Simulation summary

We ran r2SCAN on SrNiAuSn2 [P4/nmm, no. 129] and found that its magnitude of the Ni quadrupole coupling constant is 7.51 MHz and its highest zero-field quadrupole resonance frequency of the Ni nuclei is 3.75 MHz.